First-principles data

Sr2InSi2 (Cmmm) by DFT-r2SCAN => volume-specific absorption cross-section σ$_{abs}$/V of a small sphere in H₂O (400–700 nm) 18 μm²/μm³, volume-specific absorption cross-section σ$_{abs}$/V of a small sphere in H₂O (700–1350 nm) 9.8 μm²/μm³
Sc$_{2}$Cu$_{2}$Sn (Cmmm) by DFT-r2SCAN => imaginary part of the dielectric constant due to interband transitions at 3 eV 13, imaginary part of the dielectric constant due to interband transitions at 5 eV 9.1
Y$_{8}$AuSb$_{3}$Te$_{4}$ (R-3m) by r²SCAN+rVV10 => resistivity × MFP, worst axis 41.9 ×10⁻¹⁶ Ω m², current spin polarisation P 8 %
RaSc$_{2}$F$_{8}$ (C2/m) by DFT-HSE06 => computed band gap 7.93 eV
LaIn4 (Imma) by DFT-r2SCAN => volume-specific absorption cross-section σ$_{abs}$/V of a small sphere in H₂O (400–700 nm) 13 μm²/μm³, volume-specific absorption cross-section σ$_{abs}$/V of a small sphere in H₂O (700–1350 nm) 2.7 μm²/μm³
Nb$_{4}$Ga$_{2}$C (Fd-3m) by DFT-r2SCAN => imaginary part of the dielectric constant due to interband transitions at 0.5 eV 50, imaginary part of the dielectric constant due to interband transitions at 0.75 eV 47, imaginary part of the dielectric constant due to interband transitions at 1 eV 45, imaginary part of the dielectric constant due to interband transitions at 1.25 eV 37, imaginary part of the dielectric constant due to interband transitions at 1.5 eV 36, imaginary part of the dielectric constant due to interband transitions at 2 eV 23
Pd$_{3}$SnTe (Pmmn) by r²SCAN+rVV10 => ħω_p (intraband, unscreened) 4.54 eV, minimum Drude plasma frequency over polarization directions 2.01 eV, lowest plasmon energy 16.01 eV, −ε$_{1}$/ε$_{2}$ at 633 nm 0.59, solar absorptivity of the opaque material 36 %, fraction of daylight transmitted by a 10-nm-thick film 30 %
CaAg2TiF8 (P2/m) by r²SCAN shifted to the HSE06 gap => long-wavelength refractive index 1.62, high-frequency dielectric constant 2.64, refractive index at a wavelength of 589 nm 1.66, static electronic birefringence 0.076, birefringence at 589 nm 0.095, Abbe number 20